Calculated properties

α-cristobalite SiO2(101) slab with a surface concentration of 4.9 F atoms per nm², etch step (*O)2SiF2 + Cl(g) → (*O)SiClF2 + *O• (Cl• breaking the Si-O back bond, from the Si side; once the site has reacted with 1 HF), 1.63 nm^2 surface supercell by HSE06-D3(BJ)//r2SCAN+rVV10 with a CCSD(T) cluster correction (remark: this method missed its lab check on barriers; semilocal DFT tends to lower or remove radicals' barriers) => Ea from the adsorbed state 2.06 eV, activation barrier in the reverse direction 0.70 eV, maximum energy climb along the reaction path, from any state to a later one 2.06 eV
(0001)-oriented beta-Si3N4 with surface concentrations of 6.0 NH2/nm2 and 6.0 NH/nm2, reaction N-H* + SiHMe3 → N-SiMe3* + H2 (first ligand exchange), slab area 1.50 nm² per cell by HSE06-D3(BJ)//r2SCAN+rVV10 with a CCSD(T) cluster correction (remark: r2SCAN+rVV10 missed its lab check on barriers) => activation energy Ea measured from the adsorbed state 1.93 eV, energy of the transition state with respect to the infinitely separated reactants 1.53 eV, back-reaction barrier from the surface-bound products 2.44 eV, overall barrier Eb (biggest climb from any state to a downstream state, up to and including desorption) 1.93 eV
iodine-passivated Si(100)-2×1 surface with one iodine atom on each dimer atom, etch step (*Si)2(*SiI)SiI + NH3(g) → (*Si)2(*SiI)Si(NH2) + HI(g) (NH3 replacing I), supercell cross-section 1.18 nm² by HSE06-D3(BJ)//r2SCAN+rVV10 (remark: r2SCAN+rVV10 missed its lab check on barriers; a higher saddle may lie on the way; includes the strain of a crowded layer) => Ea (from the adsorbed state) 0.70 eV, ETS (relative to separated reactants) 0.54 eV, backward barrier from a reaction intermediate 0.72 eV
Ge(100)-(2×1), with one H on each dimer atom, etch step (*Ge)2(*GeH)GeCl + Cl(g) → (*Ge)2GeCl2 + *GeH• (Cl• breaking the Ge-Ge dimer bond), 1.28 nm² cell by HSE06-D3(BJ)//r2SCAN+rVV10 (remark: this method missed its lab check on barriers; a barrierless path may exist; a lower path may exist; its electronic state is in doubt; semilocal DFT tends to lower or remove radicals' barriers; the etchant has already bound at the start; the saddle may be that of another motion) => Ea from the initial state of the path 0.23 eV, maximum energy climb along the reaction path, from any state to a later one 0.23 eV
bare α-Al2O3(0001), reaction Ti(OiPr)4 → Ti(OiPr)3* + OiPr* (dissociative adsorption), slab area 1.37 nm² per cell by r2SCAN+rVV10 (remark: this method missed its lab check on barriers; no saddle was found; the barrier from the intact adsorbed state is unknown) => forward barrier relative to the initial state of the path 0.00 eV